Calculated properties

* bare Mo(110), surface Mo atom (bonded to 10 Mo, and to C of the adsorbate; level with the adsorbate-free surface's top heavy atom; one of 2 alike) beside the adsorbed product of the step Et* → CH2=CH2* + H* (earlier: Et is adsorbed alone), coverage 0.89 per nm²: r2SCAN ΔSCF on r2SCAN+rVV10 geometries (remark: the product may have lower forms) core-level Mo 3d5/2 binding energy (from the Fermi level, calibrated to one measured line) 227.79 eV, core-level Mo 3d5/2 binding-energy shift (relative to the substrate's own line) -0.11 eV, initial-state part of the Mo 3d5/2 shift (relative to the substrate's own line) 0.01 eV, final-state (screening) part of the Mo 3d5/2 shift (relative to the substrate's own line) -0.12 eV
* clean (100) surface of MgO, Mo atom (bonded to 2 O and 2 Cl, and to O of the surface) of intact adsorbed MoO2Cl2, coverage 0.71 per nm²: r2SCAN ΔSCF on r2SCAN+rVV10 geometries (remark: its lab check passed, but had no case like this; its calibration, in a metal, may not carry over; a bond of the surface opens; less sure, as electrons probably drifted into a level that the hole pulls down; functionals disagree widely; less sure for a transition metal in a compound) core-level Mo 3d5/2 binding energy (from the vacuum level of the adsorbate-free surface, calibrated to one measured line) 236.75 eV
* gaseous tetrakis(dimethylamido)molybdenum (Mo(NMe2)4), Mo atom (bonded to 4 N), isolated molecule: HSE06 ΔSCF on r2SCAN+rVV10 geometries (remark: its lab check passed, but lacked some of these elements; its calibration, in a metal, may not carry over; less sure for a transition metal in a compound) core-level Mo 3d5/2 binding energy (from the vacuum level, calibrated to one measured line) 234.02 eV
* Si(111), with one H on each top Si atom, Mo atom (in Cl2HMoO2; bonded to 2 O, H and 2 Cl, and to Si of the surface) of reacted MoO2Cl2 (split into Cl2MoO (on H and Si) and O (on Si)), coverage 0.87 per nm²: r2SCAN ΔSCF on r2SCAN+rVV10 geometries (remark: its lab check passed, but had no case like this; its calibration, in a metal, may not carry over; other products may be lower; less sure, as electrons probably drifted into a level that the hole pulls down; less sure for a transition metal in a compound) core-level Mo 3d5/2 binding energy (from the vacuum level of the adsorbate-free surface, calibrated to one measured line) 234.75 eV
* monoclinic HfO2(010) between Mo(110) electrodes, Mo atom (bonded to 9 Mo at 2.57 to 3.19 Å and 1 Hf at 3.32 Å; in the electrode's outer plane) in a stack: r2SCAN ΔSCF (remark: atoms' shifts narrowly missed their lab check; one small model of the interface) core-level Mo 3d5/2 binding energy (from the Fermi level, calibrated to one measured line) 227.83 eV, core-level Mo 3d binding-energy shift (relative to the mean line inside the electrode) -0.31 eV
* clean Rh(111) surface, Mo atom (bonded to 2 O and 2 Cl, and to Rh of the surface) of intact adsorbed MoO2Cl2, coverage 1.01 per nm²: PBEsol ΔSCF on r2SCAN+rVV10 geometries (remark: its lab check passed, but had no case like this; its calibration, in a metal, may not carry over; at best metastable, as a reacted form is lower; less sure for a transition metal in a compound) core-level Mo 3d5/2 binding energy (from the Fermi level, calibrated to one measured line) 229.45 eV
* clean (110) surface of RuAl, Mo atom (in Cl4Mo; bonded to 4 Cl, and to 2 Ru and Al of the surface) of reacted MoCl5 (split into Cl4Mo (on Al and Ru) and Cl (on Al and Ru)), coverage 1.00 per nm²: RPBE ΔSCF on r2SCAN+rVV10 geometries (remark: its lab check passed, but had no case like this; its calibration, in a metal, may not carry over; other products may be lower; about the mean of a spin-split line; less sure for a transition metal in a compound) core-level Mo 3d5/2 binding energy (from the Fermi level, calibrated to one measured line) 228.32 eV
* bare NiSi(010), in the setting Pnma, whose b is the shortest axis, Mo atom (in Cl4Mo; bonded to 4 Cl, and to Si of the surface) of reacted MoCl5 (split into Cl4Mo (on Ni and Si) and Cl (on Si)), coverage 0.89 per nm²: PBEsol ΔSCF on r2SCAN+rVV10 geometries (remark: its lab check passed, but had no case like this; the thin slab distorts; the surface is metastable, as it has a lower form; its calibration, in a metal, may not carry over; other products may be lower; about the mean of a spin-split line; less sure for a transition metal in a compound) core-level Mo 3d5/2 binding energy (from the Fermi level, calibrated to one measured line) 227.83 eV
* bare Co(0001), Mo atom (bonded to 2 O and 2 Cl, and to Co of the surface) of intact adsorbed MoO2Cl2, coverage 1.19 per nm²: RPBE ΔSCF on r2SCAN+rVV10 geometries (remark: its lab check passed, but had no case like this; partly dissociated, with a bond stretched by over 18%; its calibration, in a metal, may not carry over; at best metastable, as a reacted form is lower; about the mean of a spin-split line; less sure for a transition metal in a compound) core-level Mo 3d5/2 binding energy (from the Fermi level, calibrated to one measured line) 229.20 eV
* dried a-SiO$_{2}$ with strained, exposed Si atoms and 1.4 free OH groups per nm², Mo atom (in C6H18MoN3; bonded to 3 N, and to 3 O of the surface) of reacted Mo(NMe2)4 (split into C6H18MoN3 (on O) and C2H6N (on Si)), coverage 0.69 per nm²: PBEsol ΔSCF on r2SCAN+rVV10 geometries (remark: its lab check passed, but had no case like this; one small patch, and a learned potential made the glass; the surface is metastable, as it has a lower form; its calibration, in a metal, may not carry over; other products may be lower; less sure for a transition metal in a compound) core-level Mo 3d5/2 binding energy (from the vacuum level of the adsorbate-free surface, calibrated to one measured line) 233.98 eV
* hydroxylated rutile SnO2(110), with 4.7 terminal OH and 4.7 bridging OH per nm², Mo atom (in ClMoO2; bonded to 2 O and Cl, and to O of the surface) of the adsorbed product of the step O-H* + MoO2Cl2 → O-MoO2Cl* + HCl, coverage 0.78 per nm²: HSE06 ΔSCF on r2SCAN+rVV10 geometries (remark: its lab check passed, but had no case like this; its calibration, in a metal, may not carry over; the product may have lower forms; less sure, as electrons probably drifted into a level that the hole pulls down; functionals disagree widely; less sure for a transition metal in a compound) core-level Mo 3d5/2 binding energy (from the vacuum level of the adsorbate-free surface, calibrated to one measured line) 238.32 eV
* clean (110) surface of NiAl, Mo atom (bonded to 6 F, and to Ni of the surface) of intact adsorbed MoF6, coverage 1.08 per nm²: PBEsol ΔSCF on r2SCAN+rVV10 geometries (remark: its lab check passed, but had no case like this; partly dissociated, with a bond stretched by over 18%; its calibration, in a metal, may not carry over; about the mean of a spin-split line; less sure for a transition metal in a compound) core-level Mo 3d5/2 binding energy (from the Fermi level, calibrated to one measured line) 229.95 eV
* (2×1)-reconstructed Ge(100) surface with one Ge–OH and one Ge–H per dimer, all Ge–OH on the same side of the row, Mo atom (in ClMoO2; bonded to 2 O and Cl, and to 2 O of the surface) of the adsorbed product of the step O-H* + MoO2Cl2 → O-MoO2Cl* + HCl, coverage 0.78 per nm²: HSE06 ΔSCF on r2SCAN+rVV10 geometries (remark: its lab check passed, but had no case like this; its calibration, in a metal, may not carry over; the product may have lower forms; less sure, as electrons probably drifted into a level that the hole pulls down; functionals disagree widely; less sure for a transition metal in a compound) core-level Mo 3d5/2 binding energy (from the vacuum level of the adsorbate-free surface, calibrated to one measured line) 237.27 eV
* bare Ir(111), Mo atom (bonded to O and 4 Cl, and to 2 Ir of the surface) of intact adsorbed MoOCl4, coverage 0.98 per nm²: r2SCAN ΔSCF on r2SCAN+rVV10 geometries (remark: its lab check passed, but had no case like this; partly dissociated, with a bond stretched by over 18%; its calibration, in a metal, may not carry over; at best metastable, as a reacted form is lower; less sure for a transition metal in a compound) core-level Mo 3d5/2 binding energy (from the Fermi level, calibrated to one measured line) 229.37 eV
* clean (110) surface of InP, Mo atom (in ClMoO2; bonded to 2 O and Cl, and to P of the surface) of the adsorbed product of the step MoO2Cl2 → MoO2Cl* + Cl*, coverage 0.68 per nm²: r2SCAN ΔSCF on r2SCAN+rVV10 geometries (remark: its lab check passed, but had no case like this; its calibration, in a metal, may not carry over; the product may have lower forms; less sure, as electrons probably drifted into a level that the hole pulls down; functionals disagree widely; less sure for a transition metal in a compound) core-level Mo 3d5/2 binding energy (from the vacuum level of the adsorbate-free surface, calibrated to one measured line) 235.95 eV
* Mo(110)–amorphous Al$_{2}$O$_{3}$–Mo(110) junction with O added at an areal density of 6.2 nm⁻², Mo atom (bonded to 1 H at 1.89 Å, 1 O at 2.14 Å and 6 Mo at 2.61 to 3.21 Å; bonded to the added H; in the electrode's outer plane) at interstitial H (1.1 Å outside the electrode's outer plane) in a stack: PBEsol ΔSCF on r2SCAN geometries (remark: atoms' shifts narrowly missed their lab check; one small model of the interface; the stack has a lower, rebuilt form) core-level Mo 3d5/2 binding energy (from the Fermi level, calibrated to one measured line) 228.22 eV, core-level Mo 3d binding-energy shift (relative to the mean line inside the electrode without the defect) 0.09 eV, initial-state part of the Mo 3d shift (relative to the mean line inside the electrode without the defect) 0.15 eV, final-state (screening) part of the Mo 3d shift (relative to the mean line inside the electrode without the defect) -0.06 eV
* bare amorphous InGaZnO4, Mo atom (in ClMoO2; bonded to 2 O and Cl, and to O of the surface) of reacted MoO2Cl2 (split into ClMoO2 (on Ga and O) and Cl (on Zn)), coverage 0.86 per nm²: HSE06 ΔSCF on r2SCAN+rVV10 geometries (remark: its lab check passed, but had no case like this; one small patch, and a learned potential made the glass; its calibration, in a metal, may not carry over; other products may be lower; less sure, as electrons probably drifted into a level that the hole pulls down; functionals disagree widely; less sure for a transition metal in a compound) core-level Mo 3d5/2 binding energy (from the vacuum level of the adsorbate-free surface, calibrated to one measured line) 239.74 eV